{"compound": "splitting of surface-bound CH₃OH into surface-bound CH₂OH and H on the ruthenium (0001) surface already carrying 1.3 ethylcyclopentadienyl ligands per square nanometer", "system": "slab cell with a surface area of 1.59 nm²", "method": "rev-vdW-DF2", "remark": "this method missed its lab check on clean surfaces' barriers", "activation energy from the adsorbed reactant [eV]": 0.74, "reverse activation barrier from the separately adsorbed products [eV]": 0.98}